DFT results

DFT-r2SCAN gives P on Al's site in wurtzite AlN in P63mc (net spin 1 μB at charge +1 and 0 μB at charge 0, in a metastable form at charge +1) (remark: one charge is never the lowest (negative U); such values missed their lab check) a relaxation energy (charge +1, from the geometry of charge 0) of 1.37 eV, a Huang Rhys factor (charge +1, from the geometry of charge 0) of 30, an effective phonon energy (charge +1, along the +1/0 configuration coordinate) of 41 meV, a relaxation energy (charge 0, from the geometry of charge +1) of 1.68 eV, a Huang Rhys factor (charge 0, from the geometry of charge +1) of 27 and an effective phonon energy (charge 0, along the +1/0 configuration coordinate) of 58 meV. DD-r²SCAN gives Hg on the Ti site (Hg_Ti) in antiferrodistortive strontium titanate (net spin 0 μB at charge 0 and 1 μB at charge -1, in a metastable form at charge 0) (remark: one charge is never the lowest (negative U); depends on the cell's size; may include a distortion of the host itself; such values missed their lab check) a relaxation energy (charge 0, from the geometry of charge -1) of 1.03 eV, a Huang Rhys factor (charge 0, from the geometry of charge -1) of 24, an effective phonon energy (charge 0, along the 0/-1 configuration coordinate) of 34 meV, a relaxation energy (charge -1, from the geometry of charge 0) of 1.24 eV, a Huang Rhys factor (charge -1, from the geometry of charge 0) of 29 and an effective phonon energy (charge -1, along the 0/-1 configuration coordinate) of 36 meV. DD-r²SCAN gives the Hf-vacancy pair (Hf_Ga–V_Ga) in β-gallium oxide in C2/m, monoclinic (on the Ga site with 4 O neighbours at a mean 1.84 Å and the Ga site with 4 O neighbours at a mean 1.84 Å, net spin 1 μB at charge -1 and 0 μB at charge -2, in a metastable form at charge -2) (remark: it has rearranged away from the named sites; one charge is never the lowest (negative U); such values missed their lab check) a relaxation energy (charge -1, from the geometry of charge -2) of 1.35 eV, a Huang Rhys factor (charge -1, from the geometry of charge -2) of 35, an effective phonon energy (charge -1, along the -1/-2 configuration coordinate) of 34 meV, a relaxation energy (charge -2, from the geometry of charge -1) of 1.41 eV, a Huang Rhys factor (charge -2, from the geometry of charge -1) of 33 and an effective phonon energy (charge -2, along the -1/-2 configuration coordinate) of 38 meV. DFT-r2SCAN predicts that the Ge-N pair (Ge_Ga–Nᵢ) in wurtzite gallium nitride in P6₃mc, hexagonal (net spin 2 μB at charge +2 and 1 μB at charge +1) (remark: the pair isn't bound at some charges; such values missed their lab check) has a relaxation energy (charge +2, from the geometry of charge +1) of 0.72 eV, a Huang Rhys factor (charge +2, from the geometry of charge +1) of 17, an effective phonon energy (charge +2, along the +2/+1 configuration coordinate) of 38 meV, a relaxation energy (charge +1, from the geometry of charge +2) of 0.77 eV, a Huang Rhys factor (charge +1, from the geometry of charge +2) of 17 and an effective phonon energy (charge +1, along the +2/+1 configuration coordinate) of 41 meV. DFT-HSE06 gives the P-vacancy pair (P_C–V_C) in 4H-silicon carbide (on the hexagonal site of C and the quasi-cubic site of C, net spin 1 μB at charge +2 and 0 μB at charge +1, in a metastable form at charge +2) (remark: such values missed their lab check) a relaxation energy (charge +2, from the geometry of charge +1) of 0.60 eV, a Huang Rhys factor (charge +2, from the geometry of charge +1) of 14, an effective phonon energy (charge +2, along the +2/+1 configuration coordinate) of 38 meV, a relaxation energy (charge +1, from the geometry of charge +2) of 0.59 eV, a Huang Rhys factor (charge +1, from the geometry of charge +2) of 13 and an effective phonon energy (charge +1, along the +2/+1 configuration coordinate) of 40 meV. DFT-r2SCAN gives Os on the Sn site (Os_Sn) in rutile tin dioxide in P4₂/mnm, tetragonal (net spin 1 μB at charge +3 and 0 μB at charge +2) (remark: one charge would lose its carrier to a band; such values missed their lab check) a relaxation energy (charge +3, from the geometry of charge +2) of 0.58 eV, a Huang Rhys factor (charge +3, from the geometry of charge +2) of 14, an effective phonon energy (charge +3, along the +3/+2 configuration coordinate) of 29 meV, a relaxation energy (charge +2, from the geometry of charge +3) of 0.65 eV, a Huang Rhys factor (charge +2, from the geometry of charge +3) of 15 and an effective phonon energy (charge +2, along the +3/+2 configuration coordinate) of 31 meV. DD-r²SCAN gives Au on Si's site next to interstitial Li in diamond cubic Si in Fd-3m (net spin 2 μB at charge 0 and 1 μB at charge -1) (remark: the spin is unsure; such values missed their lab check) a relaxation energy (charge 0, from the geometry of charge -1) of 0.10 eV, a Huang Rhys factor (charge 0, from the geometry of charge -1) of 6.0, an effective phonon energy (charge 0, along the 0/-1 configuration coordinate) of 17 meV, a relaxation energy (charge -1, from the geometry of charge 0) of 0.10 eV, a Huang Rhys factor (charge -1, from the geometry of charge 0) of 5.7 and an effective phonon energy (charge -1, along the 0/-1 configuration coordinate) of 18 meV. DD-r²SCAN gives Ba on the Zr site (Ba_Zr) in baddeleyite (zirconia) (net spin 0 μB at charge 0 and 1 μB at charge -1) (remark: one charge is never the lowest (negative U); from an extrapolated curve; such values missed their lab check) a relaxation energy (charge 0, from the geometry of charge -1) of 2.67 eV and a Huang Rhys factor (charge 0, from the geometry of charge -1) of 46. DD-r²SCAN predicts that the La-Cu pair (La_Hf–Cuᵢ) in m-hafnium oxide (net spin 0 μB at charge +2 and 1 μB at charge +1, in a metastable form at charge +1) (remark: such values missed their lab check) has a relaxation energy (charge +2, from the geometry of charge +1) of 1.06 eV, a Huang Rhys factor (charge +2, from the geometry of charge +1) of 22, an effective phonon energy (charge +2, along the +2/+1 configuration coordinate) of 41 meV, a relaxation energy (charge +1, from the geometry of charge +2) of 1.16 eV, a Huang Rhys factor (charge +1, from the geometry of charge +2) of 25 and an effective phonon energy (charge +1, along the +2/+1 configuration coordinate) of 40 meV. DFT-r2SCAN predicts that the P-vacancy pair (P_Si–V_Si) in α-quartz silica in P3₂21, trigonal (net spin 1 μB at charge 0 and 0 μB at charge -1, in a metastable form at charge 0) (remark: such values missed their lab check) has a relaxation energy (charge 0, from the geometry of charge -1) of 1.05 eV and a relaxation energy (charge -1, from the geometry of charge 0) of 1.84 eV. DFT-HSE06 predicts that Ir on the Zn site (Ir_Zn) in wurtzite zinc oxide in P6₃mc, hexagonal (net spin 2 μB at charge +1 and 3 μB at charge 0) (remark: a lower electronic state was found; such values missed their lab check) has a relaxation energy (charge +1, from the geometry of charge 0) of 1.51 eV. DD-r²SCAN predicts that the Al-H pair (Al_Si–Hᵢ) in beta-silicon nitride (net spin 0 μB at charge 0 and 1 μB at charge -1, in a metastable form at charge -1) (remark: one charge is never the lowest (negative U); from an extrapolated curve; such values missed their lab check) has a relaxation energy (charge -1, from the geometry of charge 0) of 1.20 eV and a Huang Rhys factor (charge -1, from the geometry of charge 0) of 20. DFT-r2SCAN gives the vacancy-vacancy pair (V_O–V_O) in HZO (HfZrO₄) in Pc, monoclinic (on the O site with 2 Hf + 1 Zr neighbours at a mean 2.11 Å and the O site with 2 Hf + 2 Zr neighbours at a mean 2.19 Å, net spin 0 μB at charge +2 and 1 μB at charge +1) (remark: a lower electronic state was found; such values missed their lab check) a relaxation energy (charge +2, from the geometry of charge +1) of 1.12 eV, a Huang Rhys factor (charge +2, from the geometry of charge +1) of 40, an effective phonon energy (charge +2, along the +2/+1 configuration coordinate) of 23 meV, a relaxation energy (charge +1, from the geometry of charge +2) of 1.11 eV, a Huang Rhys factor (charge +1, from the geometry of charge +2) of 39 and an effective phonon energy (charge +1, along the +2/+1 configuration coordinate) of 23 meV. DFT-r2SCAN predicts that the Te-vacancy pair (Te_As–V_As) in ZB gallium arsenide (net spin 0 μB at charge +2 and 1 μB at charge +1) (remark: one charge is never the lowest (negative U); such values missed their lab check) has a relaxation energy (charge +2, from the geometry of charge +1) of 0.41 eV and a relaxation energy (charge +1, from the geometry of charge +2) of 0.45 eV.